Calculated properties

Within PBE+D3(BJ), ordered GaTe$_{0.25}$Se$_{0.75}$ [#156] (external pressure of 3 GPa) is found to have a directional harmonic mean hole mass ⟨1/m$_h$*⟩⁻¹ of 0.147 mₑ.
indium(II) sulfide [#187] (lattice fixed to that of InSe) was studied in PBE+D3(BJ), where its directional harmonic mean hole mass ⟨1/m$_h$*⟩⁻¹ equals 0.234 mₑ.
Within DFT-PBEsol, InYN$_2$ [#160] (remark: doubtful) is found to have a directional harmonic mean hole mass ⟨1/m$_h$*⟩⁻¹ of 1.570 mₑ.
AlScO$_3$ [#156] was studied in rSCAN (remark: doubtful), where its directional harmonic mean hole mass ⟨1/m$_h$*⟩⁻¹ equals 1.584 mₑ.
Within DFT (r2SCAN), ordered Sr$_{0.5}$Ca$_{0.5}$HfO$_3$ [#99] (remark: doubtful) is found to have a directional harmonic mean hole mass ⟨1/m$_h$*⟩⁻¹ of 1.771 mₑ.
Within DFT-PBE, ordered Cd$_{0.5}$Zn$_{0.5}$Te [#160] (+2% strain along [11$\bar{2}$0], no Poisson relaxation) is found to have a directional harmonic mean hole mass ⟨1/m$_h$*⟩⁻¹ of 0.149 mₑ, a strain-induced change in total energy of 2.175 meV/atom and a σ (uniaxial, tension positive) of 1.192 GPa.
ordered Zn$_{0.5}$Cd$_{0.5}$Se [#156] (+3.6% biaxial strain parallel to (0001)) was studied in DFT (r2SCAN), where its directional harmonic mean hole mass ⟨1/m$_h$*⟩⁻¹ equals 0.282 mₑ.
In3Ga5N8 [Pm] was studied in DFT (LDA), where its directional harmonic mean hole mass ⟨1/m$_h$*⟩⁻¹ equals 0.287 mₑ.
Within DFT (r2SCAN), Ag2TaNbO6 [R-3] is found to have a directional harmonic mean hole mass ⟨1/m$_h$*⟩⁻¹ of 1.773 mₑ.
Within DFT-PBE, cubic indium digermanate (remark: doubtful) is found to have a directional harmonic mean hole mass ⟨1/m$_h$*⟩⁻¹ of 1.863 mₑ.
Au$_3$TaS$_2$Te$_2$ [#35] (-2.4% biaxial strain parallel to (010)) was studied in SCAN, where its directional harmonic mean hole mass ⟨1/m$_h$*⟩⁻¹ equals 0.260 mₑ, its strain-induced change in total energy equals 8.876 meV/atom and its average of the two in-plane principal stresses (tension taken as positive) equals -2.232 GPa.
ordered ScIn$_{0.5}$Ga$_{0.5}$Se$_3$ [#146] (-1% biaxial strain parallel to (0001)) was studied in GLLB-SC, where its directional harmonic mean hole mass ⟨1/m$_h$*⟩⁻¹ equals 0.582 mₑ.
Within DFT-PBEsol, ordered Cd$_{0.25}$Zn$_{0.75}$Se [#160] is found to have a directional harmonic mean hole mass ⟨1/m$_h$*⟩⁻¹ of 0.261 mₑ.
Within DFT-PBEsol, Hf$_3$Si$_3$N$_8$ [#174] is found to have a directional harmonic mean hole mass ⟨1/m$_h$*⟩⁻¹ of 1.956 mₑ.
HgZn3S4 [P3m1] (+1.5% biaxial strain in the (0001) plane) was studied in PW91, where its directional harmonic mean hole mass ⟨1/m$_h$*⟩⁻¹ equals 0.388 mₑ.
In8P5As3 [Pm] was studied in DFT (r2SCAN), where its directional harmonic mean hole mass ⟨1/m$_h$*⟩⁻¹ equals 0.109 mₑ.
AlGe$_2$TaO$_6$ [#225] was studied in DFT (LDA), where its directional harmonic mean hole mass ⟨1/m$_h$*⟩⁻¹ equals 0.408 mₑ.
BeCdSeS [#25] was studied in DFT (LDA), where its directional harmonic mean hole mass ⟨1/m$_h$*⟩⁻¹ equals 0.333 mₑ.
MgGe$_2$HfO$_5$ [#156] was studied in rVV10, where its directional harmonic mean hole mass ⟨1/m$_h$*⟩⁻¹ equals 4.457 mₑ.
A 2D slab of Bi$_2$SeTe$_2$ (uniaxial strain ε$_{yy}$ = +2%, y in-plane and ⊥ shortest lattice vector) was studied in DFT-PBE, where its directional harmonic mean hole mass ⟨1/m$_h$*⟩⁻¹ equals 0.523 mₑ, its strain-induced change in total energy equals 2.018 meV/atom and its uniaxial stress as force per unit width (positive for tension) equals 1.007 N/m.
Within DFT (r2SCAN), KCuH$_2$O$_2$ [#5] (external pressure of 2.5 GPa) (remark: doubtful) is found to have a directional harmonic mean hole mass ⟨1/m$_h$*⟩⁻¹ of 4.235 mₑ.
ordered Hg$_{0.5}$Zn$_{0.5}$Se [#164] was studied in r2SCAN+D3(BJ), where its directional harmonic mean hole mass ⟨1/m$_h$*⟩⁻¹ equals 0.269 mₑ.
NaScZn$_4$As$_4$ [#10] was studied in DFT (r2SCAN) (remark: doubtful: the gap is so narrow that the bands may be inverted), where its directional harmonic mean hole mass ⟨1/m$_h$*⟩⁻¹ equals 0.182 mₑ.
Hf2SSe3 [P3m1] was studied in PBE+D3(BJ) (remark: doubtful: the gap is so narrow that the bands may be inverted), where its directional harmonic mean hole mass ⟨1/m$_h$*⟩⁻¹ equals 0.250 mₑ.
Within DFT-PBE, GeSi5C5Sn [P3] is found to have a directional harmonic mean hole mass ⟨1/m$_h$*⟩⁻¹ of 0.567 mₑ.
ordered In$_{0.25}$Al$_{0.75}$P$_{0.5}$As$_{0.5}$ [#160] was studied in PBE+D3, where its directional harmonic mean hole mass ⟨1/m$_h$*⟩⁻¹ equals 0.262 mₑ.
Within DFT (LDA), ordered SnS$_{1.25}$Se$_{0.75}$ [#8] (-3% biaxial strain parallel to (001)) (remark: doubtful: the gap is so narrow that the bands may be inverted) is found to have a directional harmonic mean hole mass ⟨1/m$_h$*⟩⁻¹ of 0.593 mₑ.
ordered Si$_{0.25}$Ge$_{0.75}$O$_2$ [#5] (+2% strain along [010], no Poisson relaxation) was studied in DFT-PBE, where its directional harmonic mean hole mass ⟨1/m$_h$*⟩⁻¹ equals 2.708 mₑ.
Sr$_2$TiSnO$_6$ [#87] was studied in DFT (r2SCAN) (remark: doubtful), where its directional harmonic mean hole mass ⟨1/m$_h$*⟩⁻¹ equals 1.718 mₑ.
Within DFT-PBE, ordered Na$_{0.5}$Li$_{0.5}$Ta$_{0.5}$Nb$_{0.5}$O$_3$ [#146] (+0.5% [1$\bar{1}$00] uniaxial strain) (remark: doubtful) is found to have a directional harmonic mean hole mass ⟨1/m$_h$*⟩⁻¹ of 3.342 mₑ.
Within DFT-PBE, InGaAlP$_3$ [#156] (-2% biaxial strain parallel to (0001)) is found to have a directional harmonic mean hole mass ⟨1/m$_h$*⟩⁻¹ of 0.270 mₑ.
Within AM05, ordered Mg$_{0.5}$Cd$_{0.25}$Zn$_{0.25}$O [#6] (ε$_{biax}$ = +1.6% in the (001) plane, all other strains zero) is found to have a directional harmonic mean hole mass ⟨1/m$_h$*⟩⁻¹ of 0.819 mₑ, a strain-induced change in total energy of 5.106 meV/atom and an average of the two in-plane principal stresses (tension taken as positive) of 3.807 GPa.